Calculated properties

With r²SCAN+rVV10, we obtain for Na2ScHf2As3S2 (I4/mmm) a computed VBM–CBM gap of 0.00 eV.

Calculations on As₂GaIn (Pmn2₁, no. 31) with HSE06 hybrid DFT yield a computed VBM–CBM gap of 0.75 eV. As measured, Ga0.5In0.5As (alloy, F-43m) has a band gap of 0.72 eV (polycrystal, 300 K, direct, n = 5e16 to 2.5e18 cm-3, photoconductivity).